DFT results

r²SCAN+rVV10 run on CdI2-type FeI₂ finished: mass density = 5.44 g/cm^3, decomposition energy (negative if stable) = 40 meV/atom, cohesion energy = 2.92 eV/atom [observed: density = 5.32 g/cm³, cohesive energy = 2.47 eV per atom (heats of formation)]
r2SCAN meta-GGA run on Zn₃H₂Cl₄ [C222] finished: calculated E_g = 4.76 eV